Simulation summary

The point defect Ti_Mg (site 2 of 2) in β-MgMoO4 (substitution level 1/4) was studied in optB88-vdW (remark: doubtful: it includes the strain energy of another functional's geometry), where its ΔE_sub equals 0.44 eV. Si2GeSn in P2/m was studied in DFT (r2SCAN), where its V/N equals 24.2 Å³/atom. the scheelite-type LuVO4 (101) surface (slab thickness = 13.5 Å) was studied in hybrid DFT (HSE06), where its E_vac − E_CBM equals 2.56 eV. Within r²SCAN+SOC, the point defect Sr_La (next to 6 La and 6 Sc) in La2Sc in R32 (substitution level 1/16) (remark: doubtful: it includes the strain energy of another functional's geometry) is found to have a ΔE_sub of 0.64 eV. Within DFT-PBEsol, the CsRh2As2 (101) surface in I4/mmm (slab thickness = 3.8 Å) (remark: doubtful) is found to have a DOS within ~0.2 eV of E_F of 1.031 states/eV per atom. Within rVV10, HfZrTi2S8 in P-1 (remark: doubtful: the gap is so narrow that the bands may be inverted) is found to have a harmonic mean of the directional hole effective masses of 0.595 m_e. When Mg2GeO4 (spinel, Fd-3m) is measured, the optical gap is 5.1 eV (film, spectroscopic ellipsometry). The point defect Si_Ge in γ-Mg2GeO4 (substitution level 1/8) was studied in hybrid DFT (HSE06), where its calculated maximum gap around the Fermi energy equals 5.380 eV and its calculated highest occupied to lowest unoccupied eigenvalue gap equals 5.380 eV. Within hybrid DFT (HSE06), the point defect V_O^{0} (site 4 of 6) in Sc3ZrO6 in P2_1/m (40-atom supercell, elemental reference states) (remark: doubtful: it includes the strain energy of another functional's geometry) is found to have a defect formation energy of 6.08 eV.